Simulation summary

DFT-PBE gives a neutral Ni vacancy (next to 4 Fe, 4 Ni and 4 Pt) in Fe2Pt3Ni3 [P-4m2] (32-atom cell) a density of states within about 0.4 eV of the Fermi level of 0.943 states/eV per atom, a spin polarisation near the Fermi level of -48.40 %, a net spin moment of the cell of 37.41 μB and a largest spin moment on one atom of 3.103 μB.
DFT-PBEsol gives the neutral Te vacancy (next to 3 Ge and 3 Te) in GeSb2Te4 [R-3m] (28-atom cell, from the pure elements) a formation energy of 1.00 eV.